DFT results

RPBE gives a (001) slab of VNiP (P4/nmm) an adsorption energy of H by RPBE of -0.22 eV.